Calculated properties

Q: What does HSE06-D3(BJ)//r2SCAN+rVV10 give for the reaction Al(OiPr)2* + F* → Al vacancy + AlF(OiPr)2(g) at a top Al atom (originally bonded to 5 F) on (01-12) surface of α-AlF3 at its pentacoordinate site (1.92 nm^2 surface supercell) (remark: not checked against measurements; a state may be metastable)?
A: The desorption energy of the volatile etch product is 5.17 eV.